Compound; Symmetry; Method; Result
RbBiCoF6; No. 143; HSE06; calculated bandgap 4.77 eV
La2MgPt3Sn4; No. 115; r2SCAN; "Sn 5s orbital occupancy per atom 1.4; Sn 5s-band center vs. EF (occupied states) -7.87 eV; Sn 5p orbital occupancy per atom 2.9; Sn 5p-band center vs. EF (occupied states) -3.09 eV"
scandium sulfate (Sc2(SO4)3); No. 167; r2SCAN; "Vzz(Sc) 0.41 ×10²¹ V/m²; ηQ(Sc) 0.00; Sc quadrupolar coupling magnitude 2.20 MHz; highest pure quadrupole resonance frequency of scandium 0.472 MHz; Vzz(S) 0.89 ×10²¹ V/m²; ηQ(S) 0.19"
Ag3SnBr2F6; No. 12; r2SCAN; "Ag 4d orbital occupancy per atom 9.8; Ag 4d-band center vs. EF (occupied states) -2.21 eV; Sn 5s orbital occupancy per atom 0.5; Sn 5s-band center vs. EF (occupied states) -7.61 eV; Sn 5p orbital occupancy per atom 0.7; Sn 5p-band center vs. EF (occupied states) -5.25 eV"
Pd2Te; No. 62; r2SCAN; "Vzz(Te) -3.81 ×10²¹ V/m²; ηQ(Te) 0.78"
Ti4SiC2Sb; No. 187; r2SCAN; "average Bader volume of Ti 9.4 Å³; average Bader volume of Si 21.5 Å³; average Bader volume of C 13.5 Å³; average Bader volume of Sb 24.9 Å³"
WCrNiIr; No. 47; r2SCAN; "lightness in the CIE L*a*b* color space 84; a* value -1; b* 0.00; CIELAB chroma C* 1"
Y2Pt4Ga3Al; No. 115; r2SCAN; "hyperbolic spectral bandwidth Δ(ħω) 0.00 eV; mean imaginary part of the interband dielectric function from 800 to 2500 nm 46"
YCr4C4; No. 87; r2SCAN; "shear modulus G 108 GPa; elastic modulus (E) 275 GPa; Poisson ratio 0.27; ρ_calc 5.89 g cm⁻³; K 200 GPa; universal anisotropic index 0.22"
Pd8Al2Sn; No. 71; r2SCAN; "reflectivity (450 nm) 60 %; reflectivity (550 nm) 64 %; reflectivity (633 nm) 64 %; reflectivity (650 nm) 63 %"
YNb2Fe9; R-3m; r2SCAN; "Vzz(Y) 4.34 ×10²¹ V/m²; ηQ(Y) 0.00; Vzz(Nb) 1.17 ×10²¹ V/m²; ηQ(Nb) 0.00; Nb quadrupolar coupling magnitude 9.07 MHz; highest pure quadrupole resonance frequency of niobium 1.51 MHz"
Mg2RhSi2; C2/m; r2SCAN; "small-sphere absorption in water over the 400–700 nm range 15 μm²/μm³; small-sphere absorption in water over the 700–1350 nm range 6.3 μm²/μm³"
BaSeS2; No. 15; r2SCAN+rVV10; "C11 42.8 GPa; C12 25.3 GPa; C13 15.1 GPa; C22 34.3 GPa; C23 12.6 GPa; C33 52.8 GPa"
PrEuCuS3; No. 62; r2SCAN; "mean net atomic charge of Pr from Bader analysis 1.93 e; mean net atomic charge of Eu from Bader analysis 1.52 e; mean net atomic charge of Cu from Bader analysis 0.40 e; mean net atomic charge of S from Bader analysis -1.28 e"
NaGaBr4; Pnma; r2SCAN+rVV10; conduction-band effective mass 0.55 m_e
Sr2PdAg3In4; No. 115; r2SCAN; "Vzz(Sr) 0.39 ×10²¹ V/m²; ηQ(Sr) 0.19; Sr quadrupolar coupling magnitude 2.90 MHz; highest pure quadrupole resonance frequency of strontium 0.482 MHz; Vzz(Pd) 3.51 ×10²¹ V/m²; ηQ(Pd) 0.00"